## Hg1 Pb3 Te4 [P$\bar{1}$], P$\bar{1}$ configuration
PET-OMat-S (machine-learned potential) results
atomic volume: 35.3 Å^3/atom

## PbI$_2$ (plumbous iodide), atomically thin sheet, +0.5% equibiaxial in-plane strain
DFT-LDA results
ionization potential: 6.41 eV

## Co2 Pt1 W1 [P4/mmm]
RPA@PBEsol results
remark: doubtful: it includes the strain energy of another functional's geometry
enthalpy of formation: -0.01 eV/atom

## Al1 Co1 Fe2 Sc2 [C2/m], -2% equibiaxial strain in (100)
GGA-PBEsol results
atomic volume: 13.9 Å^3/atom

## Cl2 Li5 N1 [Immm]
HSE results
enthalpy of formation: -1.18 eV/atom

## Se6 Te2 V1 W3 [P$\bar{6}$m2]
rev-vdW-DF2 results
spin polarization ratio near the Fermi energy: -20.29 %
highest spin moment of any atom: 0.758 Bohr magnetons

## C2 N4 O4 Se3 [C2/c]
r²SCAN results
hole effective mass (harmonic mean over directions): 3.602 m0

## Cd1 F6 K2 Zn1 [Fm$\bar{3}$m], keeping the Rb$_2$CdZnF$_6$ lattice
HSE results
theoretical energy band gap: 5.43 eV

## Ge4 Nb3 Ti3 [Amm2], +1% equibiaxial strain in (001)
BEEF-vdW results
DOS near E$_F$ (about ±0.2 eV): 0.426 states/eV per atom
energy difference ΔE with respect to the unstrained lattice: 2.684 meV atom⁻¹
direction-averaged in-plane stress σ$_{ip}$ (positive for tension): 2.669 GPa

## Mn2 Pd9 Zr1 [P4/mmm], uniaxially strained by -1.2% along [100]
PET-OMat-S (machine-learned potential) results
energy difference ΔE with respect to the unstrained lattice: 0.645 meV atom⁻¹
axial stress under uniaxial loading (tensile positive): -1.103 GPa

## Sn1 U1 [Pm$\bar{3}$m]
HSE results
enthalpy of formation: -0.33 eV/atom

## fcc elemental antimony [Fm$\bar{3}$m]
vdW-DF3-opt1 results
theoretical energy band gap: 0.00 eV
measured: Sb (amorphous): band gap 0.1 eV

## Cd1 Pr1 Rb1 Se3 [Cmcm]
HSE results
net magnetization: 0.33 Bohr magnetons per atom

## Hf1 Pb1 Rb2 Se4 [P2/m]
PET-OMat-S (machine-learned potential) results
remark: without LO-TO splitting
top zone-centre optical mode: 174 cm⁻¹

## Ge1 V5 [Cmmm]
RPA@r2SCAN results
enthalpy of formation: -0.20 eV/atom

## Mg4 S1 Se4 Zn1 [P1]
HSE results
unit-cell parameter a: 5.839 Å
lattice parameter b: 7.134 Å
c lattice constant: 7.150 Å
calculated density: 3.412 g cm⁻³
average distance from each atom to its closest neighbor: 2.470 Å
shortest S–neighbor distance in the first coordination shell: 2.376 Å